[r²SCAN] NiAs-type CrSb: fractional change in magnetic moment per fractional change in volume = 0.73, bulk modulus −V(∂P/∂V) = 75.6 GPa
[r²SCAN] GaIrCoHf (No. 216): fractional change in magnetic moment per fractional change in volume = 1.09, bulk modulus −V(∂P/∂V) = 197 GPa
[r²SCAN] CoFe5 (No. 164): fractional change in magnetic moment per fractional change in volume = 0.63, bulk modulus −V(∂P/∂V) = 173 GPa
[r²SCAN] Ti2CuZn5 (I4/mmm): fractional change in magnetic moment per fractional change in volume = 0.80, bulk modulus −V(∂P/∂V) = 116 GPa
[r²SCAN] Au3Pd4Mn (No. 139): fractional change in magnetic moment per fractional change in volume = 0.07, bulk modulus −V(∂P/∂V) = 162 GPa
[r²SCAN] GaCo8 (No. 139): fractional change in magnetic moment per fractional change in volume = 0.41, bulk modulus −V(∂P/∂V) = 197 GPa
[r²SCAN] LaNi3Pt2 (Cmmm): fractional change in magnetic moment per fractional change in volume = 1.80, bulk modulus −V(∂P/∂V) = 167 GPa
[r²SCAN] Ti10CoSnSb4 (I422): fractional change in magnetic moment per fractional change in volume = 2.05, bulk modulus −V(∂P/∂V) = 124 GPa
[r²SCAN] Al9Fe2Sr (No. 191): fractional change in magnetic moment per fractional change in volume = 3.12, bulk modulus −V(∂P/∂V) = 81.0 GPa
[r²SCAN] ZnPd6Fe2 (No. 69): fractional change in magnetic moment per fractional change in volume = 0.27, bulk modulus −V(∂P/∂V) = 169 GPa
[r²SCAN] Ga2Pt5Fe (No. 65): fractional change in magnetic moment per fractional change in volume = 0.37, bulk modulus −V(∂P/∂V) = 220 GPa
[r²SCAN] PtLaBa2O6 (No. 225): fractional change in magnetic moment per fractional change in volume = 0.14, bulk modulus −V(∂P/∂V) = 135 GPa
[r²SCAN] Ni2Co3Y (No. 191): fractional change in magnetic moment per fractional change in volume = 0.78, bulk modulus −V(∂P/∂V) = 137 GPa
[r²SCAN] Co2Fe5 (No. 166): fractional change in magnetic moment per fractional change in volume = 0.40, bulk modulus −V(∂P/∂V) = 196 GPa
[r²SCAN] Al2CuIr2VTi2 (No. 115): fractional change in magnetic moment per fractional change in volume = 0.78, bulk modulus −V(∂P/∂V) = 194 GPa
[r²SCAN] Sn2Co2Th (No. 129): fractional change in magnetic moment per fractional change in volume = 2.14, bulk modulus −V(∂P/∂V) = 103 GPa
[r²SCAN] Sc4Co5Al (P4/mmm): fractional change in magnetic moment per fractional change in volume = 2.09, bulk modulus −V(∂P/∂V) = 107 GPa
[r²SCAN] FeTiB3 (No. 63): fractional change in magnetic moment per fractional change in volume = 2.15, bulk modulus −V(∂P/∂V) = 236 GPa
[r2SCAN+rVV10] TaBa4P4 (No. 137): fractional change in magnetic moment per fractional change in volume = 1.06, bulk modulus −V(∂P/∂V) = 43.8 GPa
[r²SCAN] Pa3CrBa4O12 (No. 229): fractional change in magnetic moment per fractional change in volume = 0.30, bulk modulus −V(∂P/∂V) = 133 GPa
[r²SCAN] CoMnSi2 (No. 123): fractional change in magnetic moment per fractional change in volume = 6.19, bulk modulus −V(∂P/∂V) = 251 GPa
[r²SCAN] PtV2TiN (No. 123): fractional change in magnetic moment per fractional change in volume = 1.89, bulk modulus −V(∂P/∂V) = 218 GPa
[r²SCAN] MgSc3N (No. 6): fractional change in magnetic moment per fractional change in volume = -0.09, bulk modulus −V(∂P/∂V) = 72.1 GPa
[r²SCAN] Rh2CrGa (Fm-3m): fractional change in magnetic moment per fractional change in volume = 0.72, bulk modulus −V(∂P/∂V) = 206 GPa